Relaxed structures from a DFT study of these cases:
- P on Si's site with added H near the interface of Si4O5N2 on Si(001)
- P on Si's site near the interface of Si4O5N2 on Si(001)

They can include metastable forms and reference structures, such as a clean host or a free molecule. Learned potentials proposed many of the starting structures, and made any amorphous part.

A periodic cell (H7N22O54PSi153), relaxed in HSE06:
237
Lattice="11.5491 0 0 0 11.5491 0 -0.5436 -0.5228 28.8671" pbc="T T T"
O 10.904 7.298 0.16
O 0.386 11.339 0.315
O 3.301 11.31 0.339
Si 10.295 11.417 0.506
Si 2.193 3.554 0.633
Si 9.292 3.84 0.593
O 5.157 6.022 0.608
Si 4.942 11.246 0.628
Si 4.576 7.529 0.669
Si 5.187 3.29 0.819
Si 9.463 7.444 0.997
Si 2.276 7.567 1.035
Si 1.84 11.338 1.126
Si 9.565 1.781 1.825
O 5.559 8.067 1.85
Si 5.466 5.229 2.048
Si 1.794 5.503 2.031
Si 9.55 9.571 1.964
Si 5.483 1.457 2.125
Si 1.84 1.821 2.22
Si 9.363 5.517 2.24
Si 5.534 9.656 2.293
Si 1.817 9.408 2.384
Si 7.583 1.703 3.263
Si 11.361 1.843 3.413
Si 11.399 5.537 3.429
Si 7.382 5.589 3.435
Si 7.617 9.636 3.393
Si 3.646 5.539 3.515
Si 11.337 9.433 3.514
Si 3.698 1.709 3.624
Si 3.689 9.548 3.742
Si 7.5 3.625 4.739
Si 7.498 7.594 4.711
Si 7.588 -0.084 4.819
Si 11.36 7.474 4.81
Si 11.372 11.426 4.777
Si 3.708 3.661 4.921
Si 11.382 3.681 4.863
Si 3.701 7.493 4.875
Si 3.647 11.432 5.047
Si 9.413 7.501 6.133
Si 5.653 3.638 6.224
Si 1.753 3.654 6.237
Si 9.419 3.667 6.167
Si 1.74 7.506 6.184
Si 5.644 7.53 6.188
Si 1.674 11.408 6.248
Si 5.664 11.399 6.218
Si 9.489 11.413 6.184
Si 9.428 5.599 7.538
Si 1.721 9.447 7.528
Si 9.46 9.447 7.5
Si 5.627 9.455 7.55
Si 1.734 1.748 7.611
Si 5.642 1.728 7.602
Si 9.467 1.752 7.567
Si 1.755 5.6 7.575
Si 5.66 5.597 7.553
Si 3.69 1.712 8.919
Si 7.56 1.699 8.948
Si 3.709 5.6 8.912
Si 7.547 5.593 8.95
Si 11.365 5.599 8.92
Si 7.557 9.45 8.896
Si 11.372 9.45 8.895
Si 3.659 9.463 8.866
Si 11.375 1.739 8.956
Si 3.701 3.639 10.249
Si 3.676 7.564 10.248
Si 7.552 3.63 10.258
Si -0.159 3.66 10.28
Si -0.153 7.553 10.266
Si 7.553 7.552 10.274
Si -0.158 11.345 10.308
Si 3.673 11.34 10.285
Si 7.552 11.323 10.333
Si 1.784 3.616 11.618
Si 5.629 3.62 11.596
Si 9.461 3.603 11.609
Si 5.603 7.623 11.597
Si 9.487 7.575 11.624
Si 1.767 7.518 11.651
Si 1.775 11.333 11.685
Si 5.582 11.318 11.661
Si 9.491 11.326 11.701
Si 5.591 5.634 12.788
Si 9.514 5.581 12.825
Si 1.787 5.538 12.948
Si 1.756 1.716 13.044
Si 5.591 1.696 12.989
Si 9.467 1.714 13.038
Si 1.816 9.417 13.081
Si 9.497 9.426 13.12
Si 5.615 9.461 13.136
Si 7.547 5.755 14.011
Si -0.183 5.402 14.234
Si 3.763 5.57 14.236
Si -0.172 1.649 14.431
Si 3.7 1.717 14.394
Si 7.504 1.7 14.355
Si -0.088 9.33 14.471
Si 7.572 9.603 14.516
Si 3.692 9.381 14.559
Si 7.377 3.841 15.253
Si 0.022 7.239 15.615
Si 7.548 7.52 15.571
Si 3.711 3.704 15.673
Si -0.161 -0.279 15.831
Si 3.703 -0.153 15.832
Si -0.249 3.574 15.79
Si 3.697 7.309 15.815
Si 7.627 -0.013 16.04
Si 9.098 3.866 16.732
Si 5.674 4.416 16.763
Si 9.527 7.074 16.765
Si 1.786 4.255 16.904
P 1.81 6.568 16.914
Si 5.777 6.763 16.932
H 1.745 1.673 17.001
Si 1.733 0.173 17.084
Si 5.573 -0.012 17.283
N 9.278 5.436 17.414
Si 9.683 -0.022 17.471
O 8.334 2.756 17.745
O 5.342 10.151 18.183
O 6.087 3.957 18.318
H -0.046 8.208 18.266
O 0.781 8.725 18.291
N 5.661 1.376 18.392
N 9.778 7.66 18.427
O 9.395 10.262 18.448
O 10.265 1.131 18.523
O 2.012 3.761 18.464
O 6.28 6.963 18.487
Si 6.934 2.596 18.572
Si 9.663 6.015 18.95
Si 1.833 0.086 19.45
O 11.09 5.458 19.449
O 3.23 8.82 19.353
Si 9.343 8.986 19.433
Si 4.349 10.002 19.479
N 3.563 -0.002 19.581
Si 1.627 8.653 19.671
Si 4.552 1.399 19.759
Si 7.106 7.062 19.88
Si 10.859 1.429 20.025
N 1.033 1.631 19.956
Si 1.946 3.16 19.975
N 7.763 8.668 20.016
O 7.44 2.294 20.067
N 8.46 5.94 20.129
N 1.244 10.238 20.334
N 3.495 2.61 20.533
O 1.257 7.252 20.511
O 10.362 9.166 20.736
O 5.317 9.669 20.739
O 7.478 -0.314 20.816
Si 0.436 5.811 20.754
O 10.549 0.146 20.949
O 10.135 2.615 20.868
O 1.382 4.449 20.894
H 6.101 6.835 20.921
Si 6.917 9.736 21.045
Si 7.041 1.201 21.214
N 5.364 1.237 21.315
Si -0.173 10.356 21.273
Si 9.016 5.685 21.736
H 2.877 0.607 22.045
Si 3.873 1.683 22.04
N 10.758 5.947 22.007
Si 9.256 2.706 22.254
O 8.643 4.198 22.252
O 8.001 1.682 22.42
O 8.076 6.731 22.54
O 7.205 9.271 22.581
O 0.32 10.485 22.814
Si 7.183 7.825 23.31
O 5.607 7.406 23.376
O 10.174 2.419 23.547
O 3.958 2.073 23.624
H 1.271 4.785 23.718
Si 10.964 6.21 23.707
O 10.817 7.786 24.088
Si 0.961 10.961 24.245
O 2.485 -0.013 24.34
H 7.07 4.409 24.327
N 0.848 5.487 24.308
O 9.637 5.588 24.424
O 3.213 8.101 24.353
Si 4.688 7.513 24.702
O 0.072 0.634 24.8
Si 3.576 1.07 24.89
N 7.812 7.775 24.904
Si 10.441 1.709 24.974
N 7.109 4.98 25.159
N 0.879 9.526 25.168
Si 8.379 6.12 25.299
O 4.886 0.273 25.413
O 4.594 6.033 25.39
Si 10.906 8.79 25.364
O 9.778 9.938 25.452
O 9.161 0.937 25.596
Si 2.188 8.523 25.56
N 5.364 8.621 25.83
O 10.871 2.864 26.002
Si 1.34 5.569 25.964
Si 7.043 8.844 26.033
N 7.252 10.563 26.029
O 3.039 1.989 26.106
Si 5.739 5.158 26.168
O 1.794 7.097 26.219
Si 8.878 11.034 26.253
O 2.472 4.494 26.391
Si 5.902 -0.077 26.648
O 10.879 7.946 26.735
O 2.958 9.382 26.674
N 5.102 3.69 26.795
N 8.874 6.185 26.922
Si 3.404 3.311 27.002
N 0.001 5.284 27.011
Si 4.449 9.099 27.189
O 6.45 1.302 27.293
Si -0.42 3.657 27.372
O 6.304 6.036 27.421
Si 10.457 6.538 27.423
O 7.448 8.389 27.544
O 9.213 11.034 27.845
Si 6.074 2.758 27.925
Si 7.633 6.807 27.935
N 5.09 10.539 27.886
O 0.72 2.851 28.175
O 4.369 7.893 28.242
O 9.915 3.661 28.405
O 7.449 3.408 28.47
H 1.217 7.273 28.544
N 3.188 2.994 28.715

A periodic cell (H7N22O54PSi153), relaxed in HSE06:
237
Lattice="11.5491 0 0 0 11.5491 0 -0.5436 -0.5228 28.8671" pbc="T T T"
O 10.913 7.279 0.155
O 3.3 11.321 0.339
O 0.392 11.355 0.324
Si 10.3 11.415 0.519
Si 9.3 3.829 0.571
O 5.149 6.033 0.612
Si 4.939 11.246 0.631
Si 2.197 3.566 0.664
Si 4.572 7.541 0.678
Si 5.182 3.291 0.832
Si 9.474 7.444 0.996
Si 2.273 7.592 1.038
Si 1.845 11.355 1.135
Si 9.565 1.787 1.827
O 5.548 8.077 1.865
Si 5.466 5.24 2.05
Si 1.796 5.529 2.037
Si 9.556 9.575 1.969
Si 5.479 1.46 2.136
Si 1.843 1.833 2.242
Si 9.38 5.514 2.224
Si 5.53 9.668 2.301
Si 1.817 9.431 2.397
Si 7.58 1.725 3.266
Si 11.357 1.866 3.42
Si 7.392 5.607 3.418
Si 11.402 5.564 3.43
Si 7.618 9.657 3.395
Si 3.646 5.57 3.517
Si 11.336 9.462 3.527
Si 3.7 1.73 3.64
Si 3.688 9.579 3.756
Si 7.495 3.656 4.735
Si 7.498 7.614 4.705
Si 7.582 -0.058 4.822
Si 11.354 7.502 4.816
Si 11.361 11.458 4.792
Si 3.697 3.695 4.919
Si 11.378 3.712 4.862
Si 3.696 7.522 4.881
Si 3.643 -0.088 5.068
Si 9.405 7.54 6.136
Si 5.663 -0.107 6.233
Si 9.473 -0.092 6.199
Si 1.744 3.696 6.238
Si 5.642 3.687 6.214
Si 9.413 3.713 6.159
Si 1.732 7.544 6.19
Si 5.641 7.565 6.185
Si 1.664 -0.099 6.263
Si 9.418 5.639 7.54
Si 1.706 9.486 7.536
Si 9.442 9.486 7.506
Si 1.72 1.8 7.617
Si 5.627 1.793 7.598
Si 9.451 1.815 7.571
Si 1.743 5.64 7.58
Si 5.646 5.638 7.553
Si 5.618 9.489 7.551
Si 3.679 1.779 8.92
Si 7.538 1.804 8.947
Si 3.696 5.649 8.916
Si 7.532 5.644 8.945
Si 11.352 5.648 8.926
Si 3.648 9.51 8.866
Si 7.538 9.496 8.906
Si 11.353 9.5 8.9
Si 11.358 1.805 8.959
Si -0.183 -0.141 10.299
Si 3.659 -0.147 10.269
Si 7.518 -0.133 10.281
Si -0.178 3.719 10.3
Si 3.685 3.7 10.268
Si 7.529 3.722 10.303
Si -0.177 7.603 10.271
Si 3.656 7.612 10.251
Si 7.53 7.586 10.28
Si 5.577 -0.133 11.629
Si 9.431 -0.12 11.645
Si 1.768 3.68 11.639
Si 5.593 3.72 11.645
Si 9.461 7.619 11.628
Si 5.579 7.671 11.603
Si 1.759 -0.145 11.663
Si 9.452 3.698 11.651
Si 1.743 7.582 11.653
Si 5.518 5.728 12.879
Si 9.527 5.665 12.909
Si 1.741 1.769 13.048
Si 5.57 1.77 12.999
Si 9.425 1.778 13.034
Si 1.757 5.609 12.965
Si 9.408 9.533 13.024
Si 1.794 9.497 13.058
Si 5.632 9.554 13.066
Si 7.517 5.804 14.043
Si -0.146 5.483 14.343
Si -0.203 9.474 14.323
Si -0.209 1.699 14.403
Si 7.474 1.745 14.38
Si 3.684 1.802 14.408
Si 3.658 5.689 14.35
Si 3.74 9.499 14.463
Si 7.546 9.643 14.505
Si 7.317 3.887 15.281
Si -0.079 7.492 15.544
Si 7.522 7.564 15.594
Si 3.622 3.77 15.721
Si -0.202 -0.228 15.784
Si 3.727 -0.097 15.798
Si -0.295 3.559 15.814
Si 3.686 7.555 15.838
Si 7.61 -0.001 16.053
Si 9.054 3.872 16.741
Si 5.603 4.456 16.793
Si 9.507 7.112 16.782
P 1.686 8.306 16.77
Si 1.734 0.121 17.001
H 1.718 1.629 17.018
Si 1.69 4.078 17.041
Si 5.745 6.819 16.957
H 1.576 5.55 17.192
Si 5.562 -0.034 17.304
N 9.316 5.445 17.39
Si 9.675 -0.048 17.471
O 8.285 2.776 17.771
O 5.353 10.111 18.193
O 6.021 3.948 18.332
O 1.399 7.709 18.262
N 5.632 1.342 18.43
N 9.785 7.63 18.423
O 9.477 10.215 18.445
O 10.232 1.097 18.541
O 2.013 3.519 18.545
O 6.287 6.973 18.501
Si 6.884 2.598 18.599
Si 9.708 6.001 18.941
Si 1.837 -0.092 19.349
Si 9.391 8.932 19.425
O 11.117 5.411 19.466
O 3.417 8.652 19.548
Si 4.426 9.929 19.537
N 3.553 -0.124 19.605
Si 1.819 8.337 19.708
Si 4.532 1.297 19.801
Si 7.143 7.055 19.881
Si 10.86 1.276 20.045
N 1.035 1.419 19.978
N 7.803 8.657 20.009
O 7.395 2.302 20.096
Si 1.916 2.962 20.054
N 8.486 5.917 20.114
N 1.19 9.951 20.055
N 3.473 2.474 20.61
O 1.358 7.068 20.682
O 7.561 -0.32 20.812
Si 0.443 5.666 20.808
O 10.376 9.001 20.762
O 5.412 9.689 20.793
O 10.59 -0.054 20.908
O 10.151 2.454 20.911
O 1.318 4.255 20.946
H 6.145 6.828 20.928
Si 7.012 9.729 21.065
Si 7.048 1.169 21.225
Si -0.097 10.164 21.184
N 5.373 1.129 21.34
Si 9.015 5.633 21.723
N 10.751 5.857 22.026
H 2.944 0.441 22.111
Si 3.89 1.559 22.089
O 8.638 4.139 22.206
Si 9.251 2.652 22.267
O 7.987 1.644 22.449
O 8.088 6.674 22.552
O 7.302 9.246 22.595
O 0.551 10.354 22.668
Si 7.218 7.796 23.312
O 5.631 7.414 23.371
O 10.153 2.43 23.579
O 3.955 2.016 23.652
H 1.254 4.729 23.731
Si 10.953 6.155 23.715
O 10.793 7.738 24.075
Si 1.006 10.876 24.163
H 7.073 4.366 24.346
N 0.848 5.451 24.31
O 3.227 8.074 24.346
O 2.503 -0.07 24.384
O 9.636 5.532 24.448
O 0.04 0.533 24.614
Si 4.707 7.5 24.696
Si 3.582 1.025 24.926
Si 10.482 1.649 24.949
N 7.821 7.739 24.916
N 0.879 9.469 25.125
N 7.109 4.944 25.172
Si 8.379 6.082 25.312
Si 10.906 8.741 25.349
O 4.907 0.247 25.431
O 4.609 6.019 25.381
Si 2.195 8.483 25.549
O 9.785 9.894 25.461
O 9.212 0.901 25.618
N 5.372 8.61 25.831
O 11.01 2.755 25.989
Si 1.341 5.533 25.962
Si 7.053 8.823 26.036
N 7.268 10.544 26.039
O 3.044 1.947 26.14
Si 5.739 5.137 26.174
O 1.806 7.058 26.216
Si 8.898 11.001 26.264
O 2.471 4.456 26.386
Si 5.923 -0.094 26.665
O 10.895 7.894 26.719
O 2.954 9.354 26.664
N 5.098 3.67 26.803
N 8.872 6.155 26.934
Si 3.403 3.286 27.016
N -0.003 5.237 27.004
Si 4.449 9.09 27.184
O 6.465 1.289 27.311
Si -0.402 3.599 27.352
O 6.302 6.021 27.424
Si 10.46 6.497 27.421
O 7.454 8.371 27.548
Si 6.068 2.745 27.938
Si 7.633 6.79 27.942
N 5.09 10.529 27.891
O 9.221 11.003 27.856
O 0.709 2.835 28.226
O 4.376 7.892 28.246
O 9.872 3.579 28.309
O 7.422 3.419 28.502
H 1.216 7.304 28.547
N 3.184 2.998 28.731

A periodic cell (H6N22O54PSi153, charge +1), relaxed in r2SCAN:
236
Lattice="11.5491 0 0 0 11.5491 0 -0.5436 -0.5228 28.8671" pbc="T T T"
O 10.915 7.293 0.155
O 3.306 11.325 0.319
O 0.399 11.352 0.295
Si 10.305 11.419 0.492
Si 9.3 3.844 0.557
O 5.149 6.026 0.586
Si 4.573 7.538 0.646
Si 4.948 11.254 0.618
Si 2.195 3.559 0.65
Si 5.193 3.283 0.819
Si 9.471 7.449 0.996
Si 2.273 7.59 1.008
Si 1.849 11.353 1.115
Si 9.562 1.79 1.802
O 5.552 8.072 1.837
Si 5.471 5.236 2.028
Si 1.793 5.528 2.017
Si 9.554 9.581 1.952
Si 5.485 1.458 2.13
Si 1.839 1.828 2.229
Si 9.381 5.516 2.219
Si 5.535 9.665 2.279
Si 1.819 9.425 2.373
Si 7.584 1.723 3.254
Si 11.352 1.861 3.404
Si 7.39 5.605 3.407
Si 11.403 5.561 3.422
Si 7.617 9.654 3.381
Si 3.65 5.563 3.499
Si 11.338 9.458 3.507
Si 3.698 1.726 3.626
Si 3.689 9.57 3.733
Si 7.495 3.651 4.726
Si 7.497 7.611 4.694
Si 7.581 -0.064 4.81
Si 11.352 7.501 4.805
Si 11.359 11.451 4.777
Si 3.698 3.688 4.91
Si 11.375 3.704 4.853
Si 3.697 7.516 4.867
Si 3.64 11.451 5.048
Si 9.403 7.536 6.128
Si 1.664 -0.109 6.248
Si 9.473 -0.102 6.187
Si 1.743 3.685 6.23
Si 5.644 3.674 6.21
Si 9.41 3.703 6.157
Si 1.733 7.538 6.178
Si 5.64 7.56 6.177
Si 5.658 11.43 6.216
Si 5.647 5.63 7.544
Si 9.413 5.634 7.532
Si 1.704 9.479 7.527
Si 5.616 9.485 7.546
Si 9.439 9.482 7.504
Si 1.72 1.785 7.608
Si 5.628 1.77 7.592
Si 9.447 1.796 7.568
Si 1.741 5.632 7.569
Si 3.678 1.758 8.914
Si 3.695 5.638 8.905
Si 7.53 5.637 8.944
Si 11.349 5.637 8.915
Si 3.644 9.501 8.861
Si 7.535 9.495 8.908
Si 11.352 9.491 8.896
Si 7.535 1.764 8.952
Si 11.358 1.785 8.953
Si 3.657 7.602 10.242
Si -0.182 -0.156 10.305
Si 3.656 -0.163 10.276
Si 7.521 -0.16 10.329
Si -0.183 3.704 10.285
Si 3.684 3.684 10.251
Si 7.519 3.695 10.28
Si -0.181 7.592 10.262
Si 7.527 7.588 10.278
Si 1.766 3.66 11.618
Si 5.591 3.696 11.629
Si 9.437 3.658 11.621
Si 1.742 7.567 11.639
Si 9.46 7.615 11.626
Si 5.575 7.67 11.604
Si 1.757 -0.161 11.674
Si 5.553 -0.157 11.665
Si 9.459 -0.153 11.691
Si 5.537 5.711 12.848
Si 1.75 5.59 12.939
Si 9.474 5.632 12.85
Si 1.738 1.765 13.049
Si 5.56 1.767 13.013
Si 9.435 1.772 13.055
Si 1.797 9.47 13.061
Si 5.609 9.523 13.117
Si 9.447 9.49 13.086
Si 7.509 5.787 14.053
Si -0.203 5.436 14.245
Si 3.675 5.671 14.296
Si -0.188 1.71 14.434
Si 7.474 1.729 14.382
Si 3.664 1.815 14.425
Si -0.137 9.436 14.407
Si 3.686 9.485 14.524
Si 7.55 9.638 14.52
Si 7.314 3.863 15.284
Si -0.127 7.362 15.528
Si 7.515 7.565 15.596
Si 3.63 3.813 15.74
Si -0.193 -0.225 15.819
Si 3.731 -0.083 15.821
Si 11.244 3.617 15.829
Si 3.714 7.477 15.856
Si 7.618 -0.006 16.061
Si 9.037 3.864 16.76
Si 5.624 4.446 16.817
Si 9.473 7.086 16.802
P 1.68 6.883 16.883
Si 1.742 0.197 17.019
H 1.722 1.7 17.032
Si 1.692 4.286 17.039
Si 5.768 6.795 16.978
Si 5.58 -0.035 17.311
N 9.265 5.433 17.418
Si 9.669 -0.045 17.486
O 8.292 2.762 17.79
O 1.365 7.844 18.139
O 5.361 10.107 18.192
N 5.643 1.342 18.434
O 6.033 3.952 18.359
N 9.785 7.626 18.431
O 10.232 1.116 18.531
O 6.272 6.97 18.525
O 9.468 10.222 18.463
Si 6.892 2.595 18.623
O 1.972 3.755 18.555
Si 9.688 5.994 18.96
Si 1.841 -0.055 19.347
O 11.121 5.411 19.445
Si 9.38 8.931 19.436
O 3.404 8.652 19.487
Si 4.423 9.928 19.532
N 3.553 -0.117 19.609
Si 1.802 8.366 19.645
Si 4.534 1.309 19.801
N 1.041 1.491 19.932
Si 7.128 7.051 19.91
Si 10.861 1.321 20.035
Si 1.92 3.037 20.034
N 7.792 8.654 20.018
N 1.172 9.969 20.01
O 7.394 2.313 20.122
N 8.472 5.91 20.129
N 3.481 2.521 20.562
O 1.344 7.085 20.598
O 7.539 -0.311 20.799
Si 0.429 5.685 20.806
O 10.37 9.018 20.77
O 5.395 9.677 20.794
O 10.615 -0.016 20.898
O 10.139 2.495 20.892
H 6.127 6.824 20.949
O 1.319 4.288 20.971
Si 7 9.734 21.072
Si 7.04 1.174 21.247
Si -0.096 10.182 21.176
N 5.357 1.146 21.351
Si 9.006 5.641 21.742
N 10.746 5.872 22.019
H 2.879 0.535 22.082
Si 3.871 1.613 22.082
O 8.618 4.15 22.224
Si 9.25 2.667 22.268
O 7.998 1.639 22.461
O 8.091 6.704 22.546
O 7.301 9.272 22.604
O 0.575 10.368 22.646
Si 7.221 7.817 23.325
O 5.636 7.425 23.364
O 3.946 2.053 23.646
O 10.183 2.452 23.555
Si 10.96 6.167 23.716
H 1.198 4.674 23.76
O 10.804 7.752 24.058
Si 1.02 10.89 24.153
H 7.071 4.376 24.336
N 0.86 5.462 24.298
O 3.227 8.096 24.328
O 2.525 -0.067 24.361
O 9.637 5.541 24.439
O 0.059 0.555 24.597
Si 4.704 7.514 24.687
Si 3.585 1.042 24.919
Si 10.497 1.671 24.934
N 7.835 7.752 24.919
N 0.879 9.488 25.114
N 7.105 4.956 25.163
Si 8.381 6.087 25.316
Si 10.906 8.76 25.336
O 4.923 0.278 25.415
O 4.595 6.03 25.372
O 9.79 9.921 25.419
Si 2.197 8.505 25.536
O 9.216 0.927 25.59
N 5.377 8.624 25.817
O 11.018 2.788 25.966
Si 1.348 5.55 25.958
Si 7.059 8.837 26.035
N 7.275 10.558 26.018
O 3.028 1.951 26.134
Si 5.729 5.147 26.164
O 1.806 7.079 26.203
Si 8.903 11.022 26.234
O 2.474 4.469 26.384
O 2.957 9.384 26.649
Si 5.937 -0.074 26.651
O 10.88 7.916 26.709
N 5.095 3.674 26.789
N 8.87 6.157 26.938
Si 3.401 3.29 27.01
N 0.004 5.257 27.001
Si 4.452 9.108 27.168
O 6.496 1.304 27.298
Si -0.394 3.617 27.341
O 6.292 6.039 27.411
Si 10.459 6.513 27.419
O 7.456 8.385 27.551
O 9.232 11.017 27.826
Si 6.078 2.757 27.924
Si 7.625 6.798 27.944
N 5.099 10.546 27.875
O 0.718 2.832 28.201
O 4.375 7.895 28.217
O 9.882 3.593 28.301
O 7.426 3.456 28.479
H 1.207 7.31 28.521
N 3.188 2.99 28.726

A periodic cell (H6N22O54PSi153, charge -1), relaxed in r2SCAN:
236
Lattice="11.5491 0 0 0 11.5491 0 -0.5436 -0.5228 28.8671" pbc="T T T"
O 10.911 7.301 0.145
O 0.398 11.338 0.295
O 3.31 11.315 0.326
Si 10.302 11.414 0.49
Si 2.199 3.554 0.628
Si 9.302 3.848 0.577
O 5.162 6.018 0.59
Si 4.581 7.528 0.648
Si 4.954 11.249 0.622
Si 5.202 3.284 0.811
Si 9.469 7.443 0.99
Si 2.281 7.573 1.012
Si 1.849 11.339 1.116
Si 9.568 1.783 1.807
O 5.563 8.064 1.835
Si 5.477 5.226 2.035
Si 1.797 5.509 2.017
Si 9.556 9.57 1.955
Si 5.492 1.456 2.124
Si 1.842 1.821 2.216
Si 9.373 5.517 2.232
Si 5.542 9.655 2.284
Si 1.826 9.409 2.374
Si 7.59 1.705 3.261
Si 11.362 1.842 3.406
Si 11.406 5.538 3.424
Si 7.391 5.59 3.426
Si 7.623 9.635 3.391
Si 3.654 5.538 3.505
Si 11.345 9.434 3.507
Si 3.702 1.709 3.62
Si 3.697 9.548 3.737
Si 7.505 3.628 4.739
Si 7.504 7.592 4.711
Si 7.592 -0.084 4.819
Si 11.364 7.476 4.808
Si 11.375 11.426 4.776
Si 3.71 3.662 4.918
Si 11.386 3.68 4.86
Si 3.707 7.492 4.872
Si 3.652 11.431 5.047
Si 9.418 7.502 6.135
Si 5.655 3.64 6.227
Si 1.755 3.654 6.24
Si 9.424 3.669 6.171
Si 1.744 7.506 6.185
Si 5.647 7.529 6.19
Si 5.667 11.402 6.225
Si 9.492 11.413 6.189
Si 1.678 11.409 6.251
Si 9.431 5.6 7.545
Si 1.722 9.446 7.534
Si 9.463 9.446 7.506
Si 1.735 1.749 7.618
Si 5.644 1.733 7.612
Si 9.47 1.754 7.576
Si 1.756 5.6 7.58
Si 5.661 5.598 7.561
Si 5.628 9.454 7.556
Si 3.689 1.716 8.932
Si 3.708 5.6 8.922
Si 11.368 5.6 8.932
Si 7.559 9.448 8.905
Si 11.374 9.448 8.906
Si 3.659 9.461 8.875
Si 7.563 1.705 8.965
Si 11.377 1.741 8.969
Si 7.549 5.594 8.959
Si 3.696 3.643 10.269
Si 7.555 3.638 10.28
Si -0.159 3.662 10.299
Si -0.154 7.553 10.283
Si 3.674 7.563 10.262
Si 7.555 7.552 10.288
Si -0.159 11.344 10.322
Si 3.669 11.339 10.296
Si 7.553 11.32 10.344
Si 1.779 3.622 11.647
Si 5.625 3.626 11.614
Si 9.465 3.617 11.638
Si 5.602 7.621 11.612
Si 9.485 7.574 11.645
Si 1.766 7.518 11.672
Si 1.773 11.33 11.705
Si 5.579 11.312 11.669
Si 9.49 11.324 11.718
Si 5.582 5.639 12.817
Si 9.528 5.593 12.869
Si 5.588 1.691 12.994
Si 1.773 5.545 12.983
Si 1.751 1.713 13.066
Si 9.465 1.715 13.053
Si 1.807 9.415 13.108
Si 9.502 9.424 13.144
Si 5.606 9.457 13.152
Si 7.544 5.755 14.035
Si -0.178 5.459 14.309
Si 3.75 5.583 14.271
Si 3.705 1.708 14.405
Si 7.496 1.69 14.366
Si -0.181 1.649 14.454
Si -0.09 9.323 14.513
Si 7.565 9.598 14.529
Si 3.686 9.371 14.586
Si 7.364 3.828 15.261
Si 7.542 7.523 15.594
Si 3.706 3.695 15.681
Si 0.035 7.288 15.746
Si 3.707 -0.161 15.846
Si -0.248 3.577 15.808
Si -0.162 -0.284 15.851
Si 3.661 7.313 15.875
Si 7.628 -0.023 16.061
Si 9.09 3.85 16.735
Si 5.664 4.418 16.776
Si 9.515 7.091 16.807
Si 1.789 4.261 16.912
Si 5.759 6.771 16.948
H 1.764 1.668 16.95
P 1.795 6.588 17.037
Si 1.733 0.167 17.079
Si 5.574 -0.029 17.307
N 9.225 5.425 17.395
Si 9.687 -0.047 17.494
O 8.328 2.748 17.765
O 0.928 8.813 17.983
O 5.345 10.142 18.213
O 6.08 3.961 18.333
N 5.66 1.369 18.413
O 10.248 1.117 18.545
O 2.04 3.737 18.46
O 6.246 6.965 18.507
N 9.678 7.617 18.464
O 9.378 10.245 18.468
Si 6.926 2.598 18.592
Si 9.598 5.977 18.947
Si 1.811 0.081 19.418
O 11.011 5.364 19.429
Si 1.568 8.662 19.405
O 3.243 8.787 19.399
Si 9.345 8.958 19.447
Si 4.328 9.978 19.505
N 3.545 -0.012 19.597
Si 4.536 1.384 19.772
Si 7.082 7.065 19.896
Si 10.849 1.42 20.045
N 1.02 1.635 19.962
Si 1.934 3.161 19.976
N 7.751 8.662 20.044
O 7.421 2.316 20.097
N 8.399 5.894 20.138
N 1.174 10.224 20.212
O 1.167 7.263 20.341
N 3.486 2.612 20.548
Si 0.408 5.829 20.669
O 7.484 -0.303 20.817
O 10.327 9.154 20.773
O 5.313 9.689 20.774
O 10.111 2.618 20.868
O 1.371 4.471 20.866
H 6.079 6.848 20.94
O 10.544 0.147 20.992
Si 6.917 9.746 21.055
Si 7.03 1.203 21.232
Si -0.166 10.334 21.234
N 5.35 1.223 21.338
Si 9.003 5.674 21.725
Si 3.858 1.687 22.049
N 10.748 5.947 21.974
H 2.851 0.622 22.067
Si 9.244 2.708 22.257
O 8.629 4.2 22.287
O 7.99 1.68 22.445
O 8.093 6.734 22.555
O 7.215 9.296 22.605
O 0.385 10.454 22.772
Si 7.2 7.838 23.307
O 5.623 7.406 23.376
O 10.184 2.429 23.54
O 3.948 2.084 23.639
H 1.379 4.917 23.65
Si 10.97 6.215 23.666
O 10.806 7.797 24.045
Si 0.98 10.942 24.21
H 7.072 4.425 24.301
N 0.857 5.501 24.289
O 3.217 8.104 24.348
O 2.506 -0.037 24.355
O 9.669 5.588 24.438
Si 4.694 7.518 24.692
O 0.08 0.617 24.76
Si 3.579 1.067 24.893
N 7.828 7.776 24.907
Si 10.461 1.704 24.951
N 7.116 4.977 25.147
N 0.88 9.519 25.158
Si 8.393 6.117 25.289
Si 10.905 8.787 25.328
O 4.904 0.286 25.413
O 4.591 6.034 25.382
O 9.784 9.945 25.422
O 9.174 0.947 25.589
Si 2.191 8.525 25.555
N 5.373 8.626 25.822
Si 1.347 5.573 25.944
O 10.909 2.85 25.986
Si 7.055 8.845 26.028
N 7.263 10.566 26.02
O 3.032 1.972 26.121
Si 5.742 5.156 26.153
O 1.814 7.097 26.229
Si 8.89 11.038 26.231
O 2.477 4.491 26.38
Si 5.921 -0.07 26.643
O 10.87 7.938 26.703
O 2.962 9.394 26.669
N 5.105 3.684 26.782
N 8.87 6.171 26.922
Si 3.405 3.306 26.995
N 0.008 5.284 26.993
Si 4.457 9.107 27.175
O 6.484 1.305 27.293
Si -0.404 3.654 27.352
O 6.297 6.037 27.412
Si 10.457 6.534 27.405
O 7.453 8.391 27.546
O 9.226 11.029 27.826
Si 6.087 2.763 27.914
Si 7.63 6.803 27.932
N 5.103 10.546 27.88
O 0.732 2.846 28.164
O 4.382 7.892 28.223
O 9.925 3.658 28.383
O 7.457 3.438 28.452
H 1.215 7.294 28.526
N 3.197 2.994 28.714
